Calculations on SrPt6Ga4 in P-6m2 with vdW-DF-cx yield a density of electronic states g(E) within roughly 0.4 eV on either side of the Fermi level of 0.363 states/eV per atom.

With HSEsol, we obtain for CoAgCu in C2/m a density of electronic states g(E) within roughly 0.2 eV on either side of the Fermi level of 0.274 states/eV per atom and a spin polarization P close to the Fermi level of -22.58 %.